DFT results

Q: What does DFT (PBEsol) give for a tin-for-indium substitution (site 2 of 2) in trigonal GaIn5N6 (P31m, no. 157) (1 of 15 replaced)?
A: The calculated electronic gap between occupied and empty levels is 0.000 eV.

Q: What does rev-vdW-DF2 give for a sulfur-for-selenium substitution (next to 3 W) in trigonal ordered W0.25Mo0.75Se0.5Te1.5 (P3m1, no. 156) (1 of 6 replaced)?
A: The calculated electronic gap between occupied and empty levels is 0.145 eV.

Task: estimate the SCAN result for a neutral vacant indium site (site 5 of 7) in trigonal ordered In0.875Ga0.125N (P3m1, no. 156) (supercell size: 48 atoms) (remark: doubtful: the moment doesn't fit the electron count, so bands are partly filled on this k-mesh).
Answer: calculated electronic gap between occupied and empty levels 0.000 eV

Task: estimate the AM05 result for a platinum-for-cobalt substitution (site 4 of 4) in rhombohedral ordered CoGe0.125Si0.875 (R3, no. 146) (1 of 16 replaced).
Answer: calculated electronic gap between occupied and empty levels 0.000 eV

Task: estimate the PBEsol+D3(BJ) result for trigonal ordered Cd0.5Zn0.5O (P3m1, no. 156).
Answer: calculated electronic gap between occupied and empty levels 0.000 eV

Task: estimate the DFT (PBE) result for monoclinic Zn4MnSe5 (Cm, no. 8).
Answer: calculated electronic gap between occupied and empty levels 0.147 eV

Task: estimate the PBE+D3(BJ) result for a neutral aluminum-on-arsenic antisite in cubic aluminum arsenide (supercell size: 32 atoms).
Answer: calculated electronic gap between occupied and empty levels 0.000 eV

Task: estimate the optB88-vdW result for an aluminum-for-germanium substitution (site 6 of 9) in trigonal ordered Ge0.75Si0.25 (P3m1, no. 156) (1 of 27 replaced).
Answer: calculated electronic gap between occupied and empty levels 0.000 eV

Q: What does DFT (PBEsol) give for a carbon-for-nitrogen substitution (next to 2 Al) in monoclinic Al2In2N3P (Cm, no. 8) (1 of 12 replaced)?
A: The calculated electronic gap between occupied and empty levels is 0.000 eV.

Q: What does PBE+D3(BJ) give for a neutral vacant tellurium site (next to 1 Hf and 5 Te) in orthorhombic hafnium pentatelluride (Cmcm, no. 63) (supercell size: 36 atoms)?
A: The calculated electronic gap between occupied and empty levels is 0.000 eV.

Q: What does hybrid DFT (HSE06) give for a neutral vacant germanium site (next to 4 Ge) in rhombohedral Ge3Si11 (R3m, no. 160) (supercell size: 42 atoms) (remark: doubtful: the moment doesn't fit the electron count, so bands are partly filled on this k-mesh)?
A: The calculated electronic gap between occupied and empty levels is 0.000 eV, the total magnetic moment per cell is 1 Bohr magnetons and the largest atomic spin magnetic moment is 0.132 Bohr magnetons.

Task: estimate the DFT-LDA result for a neutral Sb vacancy in LaZnSbO (P4/nmm) (32-atom cell).
Answer: calculated electronic gap between occupied and empty levels 0.000 eV

Q: What does HSE06@PBE give for an arsenic-for-antimony substitution in rhombohedral potassium tetraselenoantimonate (R3c, no. 161) (1 of 4 replaced)?
A: The calculated electronic gap between occupied and empty levels is 2.229 eV.

Q: What does DFT-LDA give for CdHgS2 (P-4m2)?
A: The calculated electronic gap between occupied and empty levels is 0.073 eV.

Task: estimate the PBE+D3(BJ) result for a phosphorus-for-tellurium substitution in trigonal Sb3TeSe2 (P-3m1, no. 164) (1 of 8 replaced).
Answer: calculated electronic gap between occupied and empty levels 0.000 eV

Task: estimate the PBE+D3 result for a carbon-for-arsenic substitution (site 1 of 2) in trigonal Ga6P3As2Sb (P3m1, no. 156) (1 of 6 replaced) (remark: doubtful).
Answer: calculated electronic gap between occupied and empty levels 0.000 eV

Task: estimate the DFT-LDA result for a neutral vacant sulfur site (site 3 of 3) in monoclinic ordered MoS0.75SeTe0.25 (Pm, no. 6) (supercell size: 24 atoms).
Answer: calculated electronic gap between occupied and empty levels 0.105 eV

Task: estimate the PBE0 result for a neutral oxygen interstitial in monoclinic zinc metasilicate (C2/m, no. 12) (supercell size: 30 atoms).
Answer: calculated electronic gap between occupied and empty levels 2.922 eV, total magnetic moment per cell 2 Bohr magnetons and largest atomic spin magnetic moment 1.278 Bohr magnetons

Q: What does PBE0 give for a phosphorus-for-carbon substitution (next to 1 Si and 3 Ti) in hexagonal TiSiC2 (P6_3mc, no. 186) (1 of 16 replaced)?
A: The calculated electronic gap between occupied and empty levels is 1.398 eV, the total magnetic moment per cell is 1 Bohr magnetons and the largest atomic spin magnetic moment is 0.175 Bohr magnetons.

Q: What does vdW-DF-C09 give for a neutral selenium interstitial in monoclinic ordered GeS0.25Se0.25Te0.5 (Pm, no. 6) (-1.5% biaxial epitaxial strain on (010) (ordered-phase indexing), 32-atom simulation cell)?
A: The calculated electronic gap between occupied and empty levels is 0.053 eV.

Q: What does mBJ give for a neutral zinc-on-titanium antisite in B2 ZnTi (supercell size: 32 atoms)?
A: The calculated electronic gap between occupied and empty levels is 0.000 eV.

Q: What does DFT (PBE) give for a silicon-for-phosphorus substitution in trigonal Al2NP (P3m1, no. 156) (11.1% Si-doped)?
A: The calculated electronic gap between occupied and empty levels is 0.000 eV.

Task: estimate the DFT (PBEsol) result for a neutral vacant carbon site in rhombohedral Al2CTe (R3m, no. 160) (supercell size: 28 atoms) (remark: doubtful: the moment doesn't fit the electron count, so bands are partly filled on this k-mesh).
Answer: calculated electronic gap between occupied and empty levels 0.000 eV

Q: What does DFT (PBEsol) give for a neutral vacant silicon site (site 1 of 2) in tetragonal NiSi3P4 (I-42m, no. 121) (supercell size: 32 atoms)?
A: The calculated electronic gap between occupied and empty levels is 0.000 eV.

Task: estimate the HSEsol result for V substituting for Ti in SrTiO3 (P4/mmm) (under +1.5% of biaxial strain in the (001) plane, 25% V).
Answer: calculated electronic gap between occupied and empty levels 1.831 eV, total magnetic moment per cell 1 Bohr magnetons and largest atomic spin magnetic moment 0.758 Bohr magnetons

Task: estimate the PBE+D3(BJ) result for a bismuth-for-platinum substitution (next to 6 Se) in trigonal PtSSe (P3m1, no. 156) (1 of 8 replaced) (remark: doubtful: the moment doesn't fit the electron count, so bands are partly filled on this k-mesh).
Answer: calculated electronic gap between occupied and empty levels 0.000 eV

Task: estimate the DFT (PBE) result for hexagonal ordered Si0.5Ge0.5 (P-6m2, no. 187).
Answer: calculated electronic gap between occupied and empty levels 0.163 eV and calculated widest band gap in the vicinity of the Fermi level 0.231 eV
Experiment gives Si0.5Ge0.5 (alloy, amorphous) an optical gap of 1.43 eV (film, hydrogenated a-Si,Ge:H, about 50 at.% Ge, magnetron sputtered, Tauc plot).

Q: What does DFT-LDA give for a lead-for-indium substitution in rhombohedral ordered In0.5Ga0.5Se (R3m, no. 160) (1 of 7 replaced)?
A: The calculated electronic gap between occupied and empty levels is 0.000 eV.

Task: estimate the PBEsol+D3(BJ) result for a germanium-for-indium substitution (site 5 of 5) in rhombohedral Ga2In5N7 (R3m, no. 160) (6.67% Ge-doped).
Answer: calculated electronic gap between occupied and empty levels 0.000 eV

Task: estimate the hybrid DFT (HSE06) result for a neutral arsenic interstitial in orthorhombic In3P2As (Pmm2, no. 25) (supercell size: 24 atoms) (remark: doubtful: the run may have ended in a false, metastable or unconverged electronic or spin state).
Answer: calculated electronic gap between occupied and empty levels 0.000 eV, total magnetic moment per cell 0.000 Bohr magnetons and largest atomic spin magnetic moment 0.000 Bohr magnetons

Q: What does DFT (PBEsol) give for a nitrogen-for-sulfur substitution in orthorhombic ordered InSe0.5S0.5 (Pmn2_1, no. 31) (12.5% N-doped)?
A: The calculated electronic gap between occupied and empty levels is 0.000 eV.

Task: estimate the GFN1-xTB (tight binding) result for substitutional gallium (site 1 of 2) in 4H-germanium (1 of 32 replaced).
Answer: calculated electronic gap between occupied and empty levels 0.000 eV